First-principles data

SrAuAs (P-6m2), (11-20) surface, 8.9 Å film by optPBE-vdW -> E_vac − E_CBM 3.70 eV